DFT results

Q: What does r²SCAN give for a niobium substitutional on hafnium in hexagonal hafnium indium nitride Hf2InN (P6_3/mmc, No. 194) (1 in 16)?
A: The lattice parameter a is 3.221 Å, the lattice constant c is 14.81 Å, the mean dopant-site bond length (CN = 3) is 2.259 Å and the volume change per atom is -0.566 %.